Formula & Symmetry & Case & Theory & Remark & Result \\
\hline
gaseous Si(nBu)F3 & - & name: butyltrifluorosilane & CCSD(T)//ωB97X-D3(BJ) & not checked against measurements; the ion is at best metastable & VDE (anion) 1.64 eV \\
ordered Ga0.875Al0.125As & F-43m & Ta dopant on an Al site (TaAl), ordered alloy & DD-RSH-CAM & - & lowest stable charge state 0.00 e \\
wurtzite AlN alloyed with Mg and Zr at 8.33% and 8.33% of the cation sites, respectively & - & uniform switching path through layered-hexagonal, (0001) film, ε_biax = 0%, one quasirandom Al40Mg4Zr4N48 cell & r2SCAN+rVV10 & - & mean displacement of the anion sublattice relative to the cation sublattice 1.131 angstrom; average dynamical charge per anion along the switching path -2.98 e \\
interstitial H near the interfaces of the Hf0.5Zr0.5O2/SiO2 stack on Si(001) & - & 1.7 Å deep in amorphous SiO2, measured from interface 2, its first interface with Hf0.5Zr0.5O2, bonded to 1 O when charged +1, to 2 Hf when charged -1 & hybrid DFT (HSE06) & one site in one model; one charge is only metastable; its depth differs with its charge; this method missed its lab check; includes rebonding & ΔQ = (Σ m_i ΔR_i²)^½ between charge states 0 and -1 8.8 amu^½ Å \\
tetragonal rutile SnO2 & - & C dopant on an O site (CO), q = -1, S = 1/2, n_def = 1 × 10²⁰ cm⁻³, no scattering by free electrons or holes & PBEsol (partly with r2SCAN force constants) + T-matrix and Boltzmann transport & the same calculation in r2SCAN missed its lab check on dopants that give free carriers; the defect's scattering is probably a little low; leaves out scattering by the defect's spin or reorientation & mean phonon-defect scattering rate at 1.5 THz (force-constant perturbation only) 0.36 ns⁻¹; mean phonon-defect scattering rate at 2 THz (force-constant perturbation only) 1.4 ns⁻¹; mean phonon-defect scattering rate at 3 THz (force-constant perturbation only) 27 ns⁻¹; mean phonon-defect scattering rate at 4 THz (force-constant perturbation only) 27 ns⁻¹; mean phonon-defect scattering rate at 6 THz (force-constant perturbation only) 45 ns⁻¹; mean phonon-defect scattering rate at 8 THz (force-constant perturbation only) 34 ns⁻¹ \\
wurtzite GaN & P63mc & Ge on Ga's site next to a vacancy of Ga, net spin 2 μB at charge 0 and 1 μB at charge -1 & DD-r2SCAN + one-dimensional multiphonon theory with HSE06 coupling & the carrier changes its orbital on the way; from an extrapolated curve; other routes probably dominate; such values missed their lab check badly, and real capture can be far faster & σ_p (direct multiphonon, 300 K, q = -1) 6.9e-19 cm² \\
bare anatase TiO2(101) & - & Cl atom (bonded to Si, and to Ti of the surface) of intact adsorbed Si2Cl6, coverage 0.86 per nm² & HSE06 ΔSCF on r2SCAN+rVV10 geometries & not checked against measurements; at best metastable, as a reacted form is lower & Cl 2p3/2 core-electron binding energy shift (ΔCEBE) relative to Cl bound to Si in an isolated Si2Cl6 molecule -0.45 eV \\
C replacing O near the interface of an amorphous Al2O3 layer on amorphous InGaZn4O7 & - & d_int = 6.6 Å (in a-InGaZn4O7, from interface #1) & hybrid DFT (HSE06) & one site in one model; a metastable level; the glass itself may hold the carrier; includes a wider rearrangement of the stack; this method missed its lab check & defect level (+1/0) above E_V of a-InGaZn4O7 2.15 eV; defect level (-1/-2) above E_V of a-InGaZn4O7 1.94 eV \\
SiCl4* → SiCl3* + Cl* on Co/Si-terminated CoSi(100) with 1.9 (Cp) per nm² already adsorbed & - & in-plane cell area 1.56 nm² & r2SCAN+rVV10//rev-vdW-DF2 & the same calculation in rev-vdW-DF2 missed its lab check on clean surfaces' barriers; DFT didn't follow the whole path; the slab's lower magnetic state isn't used; the clean surface's cell may differ in width & transition-state energy relative to that on the clean surface, both referenced to the gas phase -0.25 eV \\
extra Ni atom in amorphous sp²-bonded BN & - & q = +1, E_F = E_g/2 above the VBM, average of the lowest-energy sites of all cells & HSE06 on r2SCAN geometries & not checked against measurements; the glass is a bond-switching model; the glass settled further in some cells & solution energy relative to an isolated Ni atom -2.94 eV \\
Al0.5Ga0.5N(0001) covered with H & - & reaction H* + H* → H2(g) (recombinative desorption) at two neighbouring top atoms (Ga-H and Ga-H), 3/4-monolayer H on the top-layer atoms, 1.02 nm² in-plane cell & r2SCAN+rVV10 & its k-points omit Γ, so the gap may be too wide; one random arrangement of the alloy & highest occupied level of the slab relative to the vacuum level before the reaction -7.69 eV; position of the initial slab's lowest empty electronic state relative to E_vac -4.09 eV; top of the slab's occupied states referenced to vacuum after the step once any gaseous product has left -5.71 eV \\
clean W(110) & - & C atom (bonded to H, 2 C and Ru; one of 5 alike) of intact adsorbed RuCpEt(CO)2, adsorbed at an areal density of 0.88/nm² & PBEsol ΔSCF on r2SCAN+rVV10 geometries & its lab check passed, but had no case like this; a charge-transfer final state, so the main line may lie higher & BE(C 1s) relative to the Fermi edge with single-line experimental calibration 284.99 eV \\
loss of one I atom from adsorbed MoI4 to the Mo(110) surface, leaving MoI3* and I*, at a hydrogen precoverage of 10.7 atoms per nm² & - & in-plane cell area 1.12 nm² & rev-vdW-DF2 & this method missed its lab check on clean surfaces' barriers; the barrier may be too high, as the path starts above the reactants' lowest state; any barrier to entering the layer is left out & apparent activation energy relative to the gas-phase reactant -4.91 eV \\
fluorinated m-ZrO2(-111) with 18.0 F/nm² & - & reaction ZrH3* + F* + SiH4(g) → ZrH4* + SiH3F(g) at a top Zr atom (originally bonded to 6 F; already out on the surface, 6.4 Å from its lattice site), 1.33 nm² cell of a rebuilt version of the surface & ωB97M-V//r2SCAN+rVV10 & not checked against measurements; includes a rearrangement of the surface; the surface has many rebuilt forms, and lower ones may exist; the surface is metastable, as it has a lower form & reaction energy of the ligand uptake step 0.88 eV \\
amorphous In-Ga-O with In:Ga = 2:1 & - & Ga atom (neighbours O at 1.81, 1.89 and 1.90 Å; H at 1.61 Å; nearest metal In at 3.02 Å; 1.61 Å from the defect) at an O vacancy holding one H (charge 0; as H on metal; the missing O was bonded to 2 In and 2 Ga; nearest metals In at 1.8 Å, Ga at 2.1 Å, In at 2.5 Å, Ga at 2.9 Å and In at 3.0 Å) & DFT (r2SCAN) & a learned potential made the glass; it may ionize in a larger cell; this form is never the stable one in HSE06 & s-like net spin within the atom's PAW radius 0.017 electrons; p spin population ρ_p inside the atom's PAW sphere 0.029 electrons; d-orbital spin population in the atom's PAW sphere 0.003 electrons \\
aqueous cleavage of the Si-O bond of Si(CH3)2-O in the ring Si(CH3)2O(SiH2O) (a cluster model of a low-k organosilicate) by HF2⁻ & - & 3 extra explicit H2O, [etchant] = 1 M, associative pathway & ωB97M-V/C-PCM//B3LYP-D4 & this method missed its lab check & relative Gibbs energy of the pre-reactive complex (25 °C, separated reactants as zero) 34.1 kJ mol⁻¹; ΔG‡(TS1) vs. separated reactants (Si–F formation + H transfer, 25 °C) 36.1 kJ mol⁻¹; ΔG_IM relative to the sum of the isolated reactants (adduct intermediate, T = 25 °C) 12.3 kJ mol⁻¹; ΔG_PC relative to isolated reactants (T = 25 °C) -75.0 kJ mol⁻¹ \\
reaction dmap* → CH3CHCH2N(CH3)CH3* + O* on Al/Cu-terminated θ-CuAl2(101) & - & dmap: 1-dimethylamino-2-propoxide & harmonic transition-state theory on rev-vdW-DF2 & this method missed its lab check on barriers; the barrier may be too low, as DFT didn't follow the whole path & log10 k_f(200 °C) in s⁻¹ 2.2; log10 k_f(300 °C) in s⁻¹ 4.1; log10 k_f(400 °C) in s⁻¹ 5.5; log10 of the reverse rate coefficient in s⁻¹ per surface site at 300 °C, for unit coverages of the reacting species -2.4 \\
monoclinic HfO2 & P2_1/c & complex of a Ta dopant on a Hf site and the N interstitial (Ta(Hf)–N(i)), charge -3, spin 1/2, about C1 symmetry, nucleus: Hf with 7 O at 2.04 to 2.24 Å, 3.48 Å from the atom with the most spin & r2SCAN on HSE06 geometries & - & net unpaired spin inside the atomic Voronoi polyhedron 0.008 electrons \\
non-crystalline InGaZnO4 & - & In atom (bonded to 4 O; to 5 O without the defect; 2.57 Å from the defect) at an O vacancy (charge +2; the missing O was bonded to 1 In, 1 Ga and 2 Zn; nearest metals Zn at 2.2 Å, Zn at 2.4 Å, Ga at 2.5 Å, In at 2.6 Å and Ga at 3.5 Å) & DFT (r2SCAN) & such values missed their lab check, which had only other elements; a learned potential made the glass & ¹¹⁵In nuclear quadrupole coupling constant (C_Q) -357 MHz; electric field gradient asymmetry parameter 0.74 \\
clean Ir(111) & - & gain peak (mostly the scissor of CH2 bonded to two Ir) in the infrared difference spectrum (after less before, reacting groups only, field normal to the surface, 20 cm-1 line width) of the step Me* → CH2* + H* (earlier: Me is adsorbed alone), in-plane cell area of 1.0 nm² & r2SCAN+rVV10 & such values missed their lab check in r2SCAN+rVV10; other bonds also changed, which the equation doesn't show; the product may have lower forms & band position (harmonic approximation) 1387 1/cm \\
CH3OH* dissociation into CH3* and OH* on Ru(0001) with 5.9 preadsorbed C2H5 per nm² & - & in-plane cell area 1.02 nm² & rev-vdW-DF2 & not checked against measurements & Δ_rE for separately adsorbed species -0.11 eV \\
Ru substituting for Co at the coincidence interface of Si-terminated CoSi2(111) with Ru(0001) & - & Co-site substitution (most open site), one solute atom every 0.86 nm², 7:13 lattice match of surface cells, rotated 5.2°, Ru under 2% and 2% strain & DFT (r2SCAN) & not checked against measurements; an idealized interface, with no sites tried inside the Ru & segregation energy E_seg (zero: solute substituting in bulk CoSi2, negative: bound) -1.37 eV \\
clean RuAl(110) & - & C atom (bonded to 3 H and Si; one of 3 alike) of intact adsorbed SiMe3(OMe), adsorbed at an areal density of 1.00/nm² & RPBE ΔSCF on r2SCAN+rVV10 geometries & not checked against measurements; at best metastable, as a reacted form is lower; the hole is probably overscreened in this small cell; a charge-transfer final state, so the main line may lie higher & core-level C 1s binding-energy shift (relative to C bonded to 3 H and Si in gaseous SiMe3(OMe), after adding the adsorbate-free surface's work function) 0.02 eV \\
beta-Si3N4 & - & Tc dopant on a Si site (TcSi), M_tot = 2 μ_B at q = -3, M_tot = 3 μ_B at q = -4, metastable state at q = -3 & hybrid DFT (HSE06) & one charge is never the lowest (negative U); a lower electronic state was found; an unsure charge correction; such energies were too low in their lab check & vertical emission energy for radiative capture of an electron by the defect in charge state -3 0.82 eV; vertical optical ionization energy, electron to the conduction band, initial charge state -4 3.40 eV; vertical optical emission energy, defect to valence band, charge -4 before capture 2.37 eV; vertical optical ionization energy, hole to the valence band, initial charge state -3 4.95 eV \\